First-principles data

With DFT-HSE06, we obtain for SrPbBi2 in P4/mmm, #123 (on the lattice of SrGaBi2) a theoretical Eg of 0.00 eV. With r2SCAN+SOC, we obtain for SrPt2PbGe in P4/nmm, #129 an electronic density of states near the Fermi level (within about 0.2 eV) of 0.459 states/eV per atom. With SevenNet-0 (machine-learned potential), we obtain for BaSrZrTiO6 in P4mm an E_form of -3.18 eV/atom. With r2SCAN+rVV10, we obtain for Sc4AgNi2Mg in R-3m, #166 an E_form of -0.24 eV/atom.